First-principles data

## underdense amorphous InGaZnO₄ of density 4.75 g/cm³, O atom (neighbours Zn at 1.92 Å (which has 4 O), In at 2.12 Å (4 O), In at 2.31 Å (4 O), In at 2.32 Å (6 O); 3.49 Å from the defect) at an O vacancy holding one H (charge 0; as H on metal; the missing O was bonded to 3 In; nearest metals In at 2.3 Å, In at 2.3 Å, In at 3.0 Å, Zn at 3.2 Å and Ga at 3.2 Å)
HSE06 on r2SCAN geometries results
remark: not checked against measurements; a learned potential made the glass; this form is never the stable one in HSE06
isotropic ¹⁷O hyperfine coupling: -114 MHz
principal ¹⁷O hyperfine value (smallest in size): -96.0 MHz
principal ¹⁷O hyperfine value (middle in size): -97.0 MHz
principal ¹⁷O hyperfine value (largest in size): -148 MHz